DFT results

We ran r²SCAN+D3(BJ) on C₂₀H₁₄N₄ (space group P-1, #2) (at 6 GPa) and found that its me* is 1.35 m_e.

We ran MS-PBEl on Ba3SrNb2O9 (space group P-3m1) (+2.4% uniaxial strain along [11-20], other dimensions held) (remark: doubtful: the result may have an error that comes from the set-up or the analysis) and found that its me* is 0.93 m_e.

When Bi₆O₈S (space group R-3, #148) is calculated with DFT-PBEsol, the me* is 0.40 m_e.

When RbKCl₂F₁₂ (space group R-3, #148) (-2% biaxial strain in the (11-20) plane) is calculated with DFT-PBEsol (remark: doubtful), the me* is 2.81 m_e.

We ran MS0 on SrCu₂GeSe₄ (space group P3₂21, #154) (remark: doubtful: the cell isn't fully relaxed) and found that its me* is 0.10 m_e.

When HfO₃ (space group Cmcm, #63) (+1% biaxial strain in the (010) plane) is calculated with DFT (LDA), the me* is 1.01 m_e.

We ran DFT-PBEsol on Li2BeSiTe4 (space group P1) (+3% biaxial strain in the (001) plane) (remark: doubtful) and found that its me* is 0.58 m_e.

We ran DFT-PBEsol on ZrTiO4 (space group Pmmm) (+2.4% uniaxial strain along [010]) (remark: doubtful) and found that its me* is 1.00 m_e.

We ran DFT-r2SCAN on LiCdInSe₃ (space group Cm, #8) (+1% biaxial strain in the (010) plane) and found that its me* is 0.18 m_e.

We ran optB88-vdW on post-perovskite MgGeO₃ (+1% biaxial strain in the (001) plane, other dimensions held) and found that its me* is 0.28 m_e.

We ran DFT-PBEsol on MgCdS2 (space group P3m1) (+2% biaxial strain in the (10-10) plane, other dimensions held) and found that its me* is 0.18 m_e.

When MgSnN₂ (space group Cm, #8) is calculated with DFT-PBEsol, the me* is 0.11 m_e.

We ran DFT-PBEsol on TiSi2O6 (space group C2) (+3.6% shear strain between [001] and [010]) (remark: doubtful) and found that its me* is 5.92 m_e.

When C₁₈H₁₆S₂ (space group P2₁/c, #14) (at 1.5 GPa) is calculated with r²SCAN+D3(BJ), the me* is 2.41 m_e.

We ran mBEEF on Kr (space group Fm-3m, #225) (+3% biaxial strain in the (111) plane) and found that its me* is 0.55 m_e. In the lab, unstrained Kr (solid, Fm-3m) shows an electron mass of 0.5 m_e (from Wannier series of methyl iodide impurity, impurity absorption spectra).

We ran DFT-r2SCAN on Pb5S2SeTe2 (space group I4mm) (+1% biaxial strain in the (110) plane) and found that its me* is 0.57 m_e.

We ran AM05 on CaZnPH (space group R-3m, #166) and found that its me* is 0.41 m_e.

When orthorhombic KCNS is calculated with SCAN (remark: doubtful: the result may have an error that comes from the set-up or the analysis), the me* is 0.94 m_e.

We ran DFT-HSE06 on NaInHfF₆ (space group P312, #149) (+3% biaxial strain in the (10-10) plane, other dimensions held) (remark: doubtful) and found that its me* is 1.00 m_e.

When ordered Mg₀.₂₅Zn₀.₇₅Se (space group P-4m2, #115) is calculated with DFT-r2SCAN, the me* is 0.15 m_e.

We ran DFT-r2SCAN on Cd₂Zn₂Se₃Te (space group C2, #5) (-1% biaxial strain in the (001) plane) and found that its me* is 0.11 m_e.

When ordered W₀.₇₅Mo₀.₂₅O₃ (space group I4mm, #107) (at 6 GPa) is calculated with DFT-r2SCAN (remark: doubtful), the me* is 0.26 m_e.

When CsKSF₆ (space group P312, #149) is calculated with PBEsol+D3(BJ), the me* is 2.20 m_e.

We ran TASK on ZnGeIn₂O₅ (space group P3m1, #156) and found that its me* is 0.28 m_e.